[HSE] CsSi8H (P21/m, no. 11), wavelength: 193: index of refraction at λ = 193 nm (HSE06) = 1.26, optical birefringence at a wavelength of 193 nm based on the HSE06 electronic structure = 0.181
[HSE] RhFeLi2O4 (P2/m, no. 10), wavelength: 193: index of refraction at λ = 193 nm (HSE06) = 2.83, optical birefringence at a wavelength of 193 nm based on the HSE06 electronic structure = 0.466
[HSE] LaTa2O5N (P4/mmm), wavelength: 193: index of refraction at λ = 193 nm (HSE06) = 2.60, optical birefringence at a wavelength of 193 nm based on the HSE06 electronic structure = 0.137
[HSE] AlCu2Ge2Si2BAs8 (P-4, no. 81), wavelength: 193: index of refraction at λ = 193 nm (HSE06) = 1.88, optical birefringence at a wavelength of 193 nm based on the HSE06 electronic structure = 0.105